Simulation summary

Ge$_2$Sc$_2$Se$_5$ in Cm by DFT-PBEsol → shear modulus (VRH average) 34.79 GPa, Young's modulus E in the Hill approximation 85.94 GPa, ν$_{VRH}$ 0.235, aggregate compressional wave velocity V$_P$ 4.442 km s⁻¹, polycrystalline transverse sound velocity 2.614 km s⁻¹
Br$_4$Cs$_3$In in I4/mmm by DFT (LDA) → shear modulus (VRH average) 9.05 GPa, Young's modulus E in the Hill approximation 24.04 GPa, elastic constant C$_{11}$ 54.80 GPa, elastic constant C$_{12}$ 6.86 GPa, elastic constant C$_{13}$ 7.65 GPa, elastic constant C$_{33}$ 55.73 GPa